According to HSE06 on r2SCAN geometries, an O atom (bonded to 3 In; 3.18 Å from the defect) at an O vacancy holding one H (charge +1; as H on metal; the missing O was bonded to 4 In; nearest metals In at 1.9 Å, In at 2.2 Å, In at 2.3 Å, In at 2.5 Å and In at 3.7 Å) in amorphous In2O3 (remark: such values missed their lab check; a learned potential made the glass) has a ¹⁷O C_Q of 5.31 MHz. At the HSE06 on r2SCAN geometries level, an O atom (bonded to 2 In and 2 Ga at 1.85 to 2.39 Å) in a-InGaZnO4 model prepared by cooling at 3 K/ps (sample 3, generated by quenching, no defect introduced) (remark: such values missed their lab check; a learned potential made the glass; the sign means little, as η is near 1) shows a ¹⁷O C_Q of -3.27 MHz.